crystal & theory & remark & result \\
\hline
cubic AlAs(100) covered by tetragonal GeO$_2$(100), fit 2 & r2SCAN+rVV10 & - & W$_{sep}$ 1.30 J m⁻²; minimum interfacial distance 1.69 Å; dipole-induced potential shift at the interface -0.168 eV \\
R-3c Al2O3(01-12) on R-3m LiRhO2(0001) & r2SCAN+rVV10 & - & W$_{sep}$ 1.14 J m⁻²; minimum interfacial distance 1.79 Å; dipole-induced potential shift at the interface 2.56 eV \\
P63/mmc Ti(0001) on R-3m GaGeTe(0001) & r2SCAN+rVV10 & this method failed a lab check: work of separation & W$_{sep}$ 1.43 J m⁻² \\
rhombohedral RbHoSe$_2$(10$\bar{1}$4) covered by cubic GaSb(110) & r2SCAN+rVV10 & - & W$_{sep}$ 0.396 J m⁻²; minimum interfacial distance 2.54 Å; dipole-induced potential shift at the interface 0.846 eV \\
R-3 Zn2SiO4(11-20) on R-3c TeO3(11-20) & r2SCAN+rVV10 & - & W$_{sep}$ 1.60 J m⁻²; minimum interfacial distance 1.68 Å; dipole-induced potential shift at the interface -0.663 eV \\
cubic YbHg(111) covered by hexagonal Ru(0001) & r2SCAN+rVV10 & - & W$_{sep}$ 2.73 J m⁻²; minimum interfacial distance 2.80 Å; interfacial contact potential 1.67 eV \\
C2/c Y2GeO5(20-1) on Cc Ga2Se3(010) & r2SCAN+rVV10 & - & W$_{sep}$ 0.876 J m⁻²; minimum interfacial distance 1.86 Å; dipole-induced potential shift at the interface -1.20 eV \\
Fm-3m Na2O(111) on Pnma SrGd2O4(001) & r2SCAN+rVV10 & - & W$_{sep}$ 0.572 J m⁻²; minimum interfacial distance 2.31 Å; dipole-induced potential shift at the interface -1.65 eV \\
β-K$_2$SO$_4$(001) covered by orthorhombic perovskite NaMgF$_3$(001) & r2SCAN+rVV10 & - & W$_{sep}$ 0.381 J m⁻²; minimum interfacial distance 2.09 Å; dipole-induced potential shift at the interface 1.98 eV \\
F-43m ZnS(110) on F-43m AlSb(110) & r2SCAN+rVV10 & - & W$_{sep}$ 0.453 J m⁻²; minimum interfacial distance 2.32 Å; dipole-induced potential shift at the interface 0.210 eV \\
tetragonal SnO(001) covered by rock-salt LiI(100) & r2SCAN+rVV10 & - & W$_{sep}$ 0.179 J m⁻²; minimum interfacial distance 3.87 Å; dipole-induced potential shift at the interface -0.160 eV \\
P6/mmm AlB2(10-12) on P42/mnm SnO2(110), fit 2 & r2SCAN+rVV10 & this method failed a lab check: work of separation & W$_{sep}$ 2.04 J m⁻² \\